Q: What does r2SCAN+rVV10 give for a free-standing (001) film of 6 cation layers cut from monoclinic (P21/c) ZrO2 (2×1 cell, bare, doped with 1 Y for Zr and 1 interstitial H per 54 Å² cell, dopants in the outermost cation layer) (remark: not checked against measurements)?
A: The mean effective coordination number of Y is 4.7, the mean bond length of Y is 2.202 Å, the mean Bader charge of Y is 2.24 e, the shortest distance from Y to H is 3.08 Å and the mean change in the bond vectors far from the dopants is 0.01 Å.

Q: What does r2SCAN+rVV10 give for an unsupported 6-cation-layer Hf0.5Zr0.5O2 (001) slab cleaved from the antipolar Pbca phase (hkl referred to a 10.0×5.2×5.1 Å cell, Hf/Zr alternating planes, clean surfaces, 2 Y substituting Hf and 1 O vacancy per 53 Å², dopants in the topmost cation layer) (remark: not checked against measurements; includes a lasting rearrangement of the host)?
A: The mean effective coordination number of Y is 5.1, the mean bond length of Y is 2.242 Å, the mean Bader charge of Y is 2.22 e, the shortest distance from Y to Y is 4.11 Å, the shortest distance from Y to O vacancy is 2.38 Å and the mean change in the bond vectors far from the dopants is 0.02 Å.

Task: estimate the r2SCAN+rVV10 result for free-standing wz-AlN(10-10) (bulk space group P6_3mc, thickness of 6 cation layers) (dopants in the surface cation layer: 1 Y for Al in a bare 3×2 cell of 92 Å²) (remark: not checked against measurements).
Answer: mean effective coordination number of Y 3.0, mean bond length of Y 2.163 Å, mean Bader charge of Y 1.99 e and mean change in the bond vectors far from the dopants 0.00 Å